compound; symmetry; method; result
ScPd₂In₂ intermetallic; P3̄m1; PET-OMAD-S (machine-learned potential); "Hill-averaged shear modulus GH 42.14 GPa; E_Hill 111.2 GPa; elastic constant C11 151.3 GPa; elastic constant C12 76.75 GPa; elastic constant C13 64.58 GPa; elastic constant C33 221.8 GPa"
CsKC₈N₆; Cm; PBEsol; "Hill-averaged shear modulus GH 3.65 GPa; E_Hill 9.78 GPa; largest normal-mode wavenumber at the simulation cell's Brillouin-zone center 2241 cm^-1; ν (Hill average) 0.341; vL (polycrystal) 2.940 km s⁻¹; transverse wave speed cT in a polycrystalline solid 1.444 km s⁻¹"